Crystal, Space group, System, Theory, Remark, Result
N-decorated O vacancy near the interface of amorphous Al₂O₃ on amorphous InGa₃Zn₂O₈, -, "d_int = 0.8 Å (in a-InGa₃Zn₂O₈, from interface #2)", HISS, one site in one model; the passivant doesn't stay bonded at the defect; includes a wider rearrangement of the stack; an unsure charge correction; the same calculation in HSE06 missed its lab check, (+5/+4) charge transition level above the VBM of amorphous InGa₃Zn₂O₈ 2.29 eV; (+4/+1) charge transition level above the VBM of amorphous InGa₃Zn₂O₈ 2.56 eV
α-quartz GeO₂, -, "fluorine-fluorine pair (FO–FO), charge -1, spin 1/2, about C1 symmetry, nucleus: Ge with 2 O at 1.82 Å, 1 F at 1.83 Å and 1 Ge at 2.67 Å, with the most spin", DFT-HSE06, this charge is never the stable one; the isotropic part lacks core polarization, ⁷³Ge principal hyperfine coupling constant of smallest magnitude -665 MHz; intermediate-magnitude principal value of the ⁷³Ge hyperfine tensor -667 MHz; largest-magnitude principal value of the ⁷³Ge hyperfine tensor -695 MHz
amorphous In₃GaZn₂O₈ capped with amorphous HfO₂, -, "O atom (bonded to 1 H at 0.97 Å, 1 Ga at 1.90 Å and 1 In at 2.21 Å; bonded to the added H; 6.3 Å into the amorphous In3GaZn2O8 from the interface) at W on In's site with added H (charge +4; 4.5 Å into the amorphous In3GaZn2O8 from the interface) in a stack", HSE06 ΔSCF, atoms' shifts narrowly missed their lab check; one small model of the interface; includes a wider rearrangement of the stack, O 1s chemical shift from the average binding energy in the bulk-like region of the amorphous In₃GaZn₂O₈ in the absence of the defect 2.74 eV
α-cristobalite SiO2(101) with 4.9 single silanols per nm², -, "band of the Si-O stretch of OH bonded to Si (mixed with the motion of the slab's own bonds; the lower in wavenumber of 2 such; 2 modes per cell) at the reacting site after the step O-H* + SiMe2(NMe2)2 → O-SiMe2(NMe2)* + HNMe2, 1.6 nm² cell", r2SCAN+rVV10, such values missed their lab check in r2SCAN+rVV10; the product may have lower forms, intensity-weighted mean harmonic frequency 911 cm^-1; ω_harm (D in place of H) 919 cm^-1
LaCl3(10-10), -, "reaction LaI2* + Cl* → La vacancy + LaClI2(g) at a top La atom (originally bonded to 8 Cl), 1.96 nm² cell", HSE06-D3(BJ)//r2SCAN+rVV10, not checked against measurements, energy change on desorption of the etch product 5.44 eV
surface reaction WO(OH)Cl₂* + H* ⟶ WOCl₂* + H₂O* on the W(110) slab, -, -, r2SCAN+rVV10//rev-vdW-DF2, this method puts whole depositions too far uphill, reaction energy at infinite separation of the adsorbed species 1.29 eV
β-Si3N4, P63/m, "interstitial H next to interstitial H, net spin 0 μB at charge +2 and 1 μB at charge +1", HISS, one charge is never the lowest (negative U); the pair isn't bound at some charges; such values missed their lab check, Franck–Condon relaxation energy in charge state +2 after a vertical transition from charge state +1 4.79 eV
non-crystalline In–Ga–Zn oxide with [In]:[Ga]:[Zn] = 1:4:1, -, "O atom (bonded to 3 Ga; 2.57 Å from the defect) at interstitial H (charge -1; as H on metal; nearest metals Ga at 1.6 Å, Ga at 1.8 Å, Zn at 2.8 Å, Ga at 3.1 Å and In at 3.2 Å)", DFT-r2SCAN, "not checked against measurements; a learned potential made the glass; usually not the lowest form at this charge; without the cell's charged background, about 0.2 eV higher per unit of positive charge; with the core hole its sign may differ", "initial-state ΔBE(O 1s) vs. the O mean in the defect-free film -0.09 eV; O 1s BE shift (initial state only, same atom, defective minus pristine) -0.06 eV"
BN, -, "recoiling B atom, hexagonal BN structure, bonded to 3 N, 192-atom cell at 0 K, at r2SCAN+rVV10's lattice, kicked about 3° off [11-20], 33° from pointing at a bonded neighbour, on a line that passes 0.1 Å from the B atom 2.5 Å ahead", r2SCAN molecular dynamics, -, "largest single-atom E_kin excluding the struck atom, following a recoil of 35.7 eV 5.8 eV; largest single-atom E_kin excluding the struck atom, following a recoil of 42.8 eV 8.5 eV; largest single-atom E_kin excluding the struck atom, following a recoil of 51.4 eV 13.2 eV; largest single-atom E_kin excluding the struck atom, following a recoil of 61.6 eV 19.6 eV; largest single-atom E_kin excluding the struck atom, following a recoil of 74 eV 27.1 eV; largest single-atom E_kin excluding the struck atom, following a recoil of 81 eV 32.0 eV"
Al₃Lu, Pm3̄m, vacancy-carbon pair (V_Al–Cᵢ), DFT-PBEsol, not checked against measurements, "formation energy relative to the most stable C site in the extreme Al-rich limit, where a native defect has zero formation energy 1.70 eV; formation energy relative to the most stable C site in the extreme Lu-rich limit, where a native defect has zero formation energy 0.77 eV; relative formation energy of C (most stable site = 0) at chemical potentials midway between the two limits 1.23 eV"
wurtzite AlN, P6₃mc, "zirconium-silicon pair (ZrAl–SiAl), charge +1, C1 symmetry, atom: the defect's Si, with 4 N as neighbours", DFT-r2SCAN, -, Einstein frequency along the stiffest axis (all other atoms fixed) 584 cm^-1; Einstein wavenumber along the intermediate principal axis (all other atoms fixed) 555 cm^-1; Einstein wavenumber along the softest principal axis (all other atoms fixed) 532 cm^-1
amorphous oxide of In and Ga in the atomic ratio 3:1, -, "O atom (of a hydroxyl; neighbours Ga at 1.97 Å (which has 4 O), In at 2.34 Å (5 O), In at 2.64 Å (6 O); H at 0.986 Å; 0.99 Å from the defect) at an O vacancy holding two H (charge +2; as one H on metal and a hydroxyl; the missing O was bonded to 2 In and 2 Ga; nearest metals Ga at 1.8 Å, In at 2.4 Å, Ga at 2.4 Å, In at 2.4 Å and Ga at 3.4 Å)", HSE06 ΔSCF on r2SCAN geometries, "a learned potential made the glass; without the cell's charged background, about 0.2 eV higher per unit of positive charge", ΔEB(O 1s) with respect to the pristine-film O average 1.96 eV
amorphous oxide of In and Ga in the atomic ratio 1:1, -, "O atom (neighbours Ga at 1.88 Å (which has 4 O), In at 2.09 Å (6 O), In at 2.21 Å (4 O); 2.35 Å from the defect) at an O vacancy with one H 2.1 Å away (charge -1; as H on metal; the missing O was bonded to 1 In and 2 Ga; the metals nearest to the vacant site are Ga at 1.4 Å, In at 1.7 Å, Ga at 2.5 Å, Ga at 3.4 Å and Ga at 3.4 Å)", HSE06 on r2SCAN geometries, "such values missed their lab check; a learned potential made the glass; the structure isn't a minimum in HSE06; metals trap two of the electrons, and in HSE06 such forms are almost never as stable as charge +1", ¹⁷O QCC (C_Q) 3.24 MHz; asymmetry parameter η of the electric field gradient tensor 0.02
anatase TiO₂(001) hydroxylated to 4.7 terminal OH groups/nm², -, "surface Ti atom (bonded to 4 O, and to O of the adsorbate; 1.5 Å below the adsorbate-free surface's top heavy atom) beside the adsorbed product of the step OH* + tBuOH → OtBu* + H2O, coverage 0.78 × 10¹⁴ cm⁻²", PBEsol ΔSCF on r2SCAN+rVV10 geometries, the real surface's full reconstruction is left out; the product may have lower forms; less sure for a transition metal in a compound, titanium 2p3/2 core-electron binding energy shift (ΔCEBE) from the same level in the substrate -0.31 eV
vacuum-separated HfO₂ (110) slab containing 6 cation planes and constructed from the tetragonal structure (space group P42/nmc), -, "planes indexed using lattice constants 3.6, 3.6, 5.2 Å, after adsorption of 1 NH₃ on each face of the 26 Å² cell", HSE06 on r2SCAN+rVV10 geometries, not checked against measurements; it may have no barrier to the lower form; the bare film was held to its symmetry; sensitive to the arrangement of H; only metastable, "ΔIP vs. bare film (bulk VBM reference, mean of both surfaces) -1.58 eV"
single Rh-for-Si substitution 4.9 Å under the mixed Ni–Si termination of NiSi(111), -, b < a < c setting, rev-vdW-DF2, this method missed its lab check on pure metals, energy to replace one silicon atom with rhodium using the elemental solids as reservoirs 1.70 eV